First-principles data

[GW (G0W0 from PBE)] hexagonal Na3Sb (P63/mmc), at 1 GPa: calculated energy band gap = 1.07 eV; vs lab value: Na3Sb (hexagonal, P63/mmc): band gap = 1.1 eV (n-type photocathode)
[DFT (PBEsol)] Sc2AlGaO6 (R3): calculated energy band gap = 4.79 eV
[PBE+D3(BJ)] ordered Zn₀.₅Hg₀.₅I₂ (No. 115), (001) biaxial strain, ε = -2.4%: calculated energy band gap = 1.57 eV
[r2SCAN meta-GGA] TiTaNb₂Co₄ (No. 38), at the lattice parameters of TiTaNb₂Ru₄: calculated energy band gap = 0.00 eV